Task: estimate the optB88-vdW//r2SCAN+rVV10 result for the reaction Hf(NEtMe)4 → Hf(NEtMe)3* + NEtMe* (Hf(NEtMe)4 = tetrakis(ethylmethylamido)hafnium) on non-crystalline HfO₂ with 6.7 surface OH groups per square nanometer (1.19 nm² cell) (remark: r2SCAN+rVV10 missed its lab check on barriers; crowded by its periodic images; includes a rearrangement of the surface; one patch of a glass that a learned potential made).
Answer: activation barrier (from the adsorbed state) 1.34 eV